interstitial H2 in a-InGaZnO4 (cooling rate 270 K/ps) was studied in HSE06 (relaxed in HSE06) (remark: a learned potential made the glass; not checked against measurements), where its standard deviation over sites beside voids of the lowest single-hop barrier (charge 0, H2 moves to another place) equals 0.49 eV and its standard deviation over sites beside voids of the lowest single-hop barrier (charge 0, from H2 to one H on metal and a hydroxyl) equals 0.15 eV.
Within HSE06 (relaxed in HSE06), an intact H2 molecule in the interstitial space of amorphous In–Ga–Zn oxide (In/Ga/Zn = 3/1/1) (remark: a learned potential made the glass; not checked against measurements) is found to have a standard deviation over sites beside voids of the lowest single-hop barrier (charge 0, from H2 to one H on metal and a hydroxyl) of 0.20 eV and a standard deviation over sites beside voids of the lowest single-hop barrier (charge 0, H2 moves to another place) of 0.56 eV.